DFT results

[DFT (LDA)] Co7NiB8 (Pm, No. 6) (remark: doubtful: the average over energy may be far from the value at the Fermi level itself, and can even change the other way): DOS near E_F (about ±0.4 eV) = 0.334 states/eV per atom
[DFT-HSE06] Ba2AgO3 (Immm, No. 71), N_O center (next to 2 Ag), sublattice concentration 1/15 (remark: doubtful: the cells may differ in a second way, such as a distortion that only some of them made, so their differences needn't come from the stated change): DOS near E_F (about ±0.4 eV) = 0.003 states/eV per atom
[PBEsol+D3] BaCuAs (P-6m2, No. 187): DOS near E_F (about ±0.4 eV) = 0.382 states/eV per atom
[rMS-RPBEl] famatinite Cu3SbS4 (I-42m, No. 121): DOS near E_F (about ±0.4 eV) = 0.251 states/eV per atom
[HSE03] AlB2-type NbB2 (P6/mmm, No. 191): DOS near E_F (about ±0.4 eV) = 0.293 states/eV per atom
[DFT-r2SCAN] Sr2PdAg3Sb4 (P-4m2, No. 115), Ni_Ag center (5-fold site), 16.7% Ni doping: DOS near E_F (about ±0.4 eV) = 0.369 states/eV per atom
[DFT (LDA)] B2 CoAl (Pm-3m, No. 221), Cd_Co center, sublattice concentration 1/16: DOS near E_F (about ±0.4 eV) = 0.565 states/eV per atom, net μ_spin per cell = 0.006 Bohr magnetons, largest local spin magnetic moment μ_spin = 0.001 Bohr magnetons
[DFT (LDA)] TiMoMn4 (F-43m, No. 216): DOS near E_F (about ±0.4 eV) = 1.462 states/eV per atom
[DFT-HSE06] Ba3Au9Sn2 (C2/m, No. 12): DOS near E_F (about ±0.4 eV) = 0.285 states/eV per atom
[DFT-r2SCAN] ScCoAl5 (P4/mmm), Fe substituting for Co, 1 in 4: DOS near E_F (about ±0.4 eV) = 0.336 states/eV per atom
[r2SCAN+SOC] NbGe2 (P6422, No. 181): DOS near E_F (about ±0.4 eV) = 0.332 states/eV per atom
[DFT-HSE06] spinel MnFe2O4: DOS near E_F (about ±0.4 eV) = 0.001 states/eV per atom, largest local spin magnetic moment μ_spin = 4.330 Bohr magnetons [experiment: ordered moment 4.6 μB (spinel, for Mn, 4.2 K, tetrahedral A-site average, about 81% Mn, rest Fe, neutron diffraction)]
[HSEsol] ZrPdGe (P21/m): DOS near E_F (about ±0.4 eV) = 0.234 states/eV per atom
[DFT-HSE06] PtAgCu3 (I4mm, No. 107), neutral v_Cu center (next to 9 Cu and 4 Pt), supercell size: 45 atoms: DOS near E_F (about ±0.4 eV) = 0.250 states/eV per atom
[HISS] ScAuAl (P-62c): DOS near E_F (about ±0.4 eV) = 0.321 states/eV per atom
[DFT-r2SCAN] Ti5Cu2Al3 (P-1, No. 2), neutral Ti_Al center (next to 3 Al, 1 Cu and 8 Ti), supercell size: 30 atoms: DOS near E_F (about ±0.4 eV) = 0.917 states/eV per atom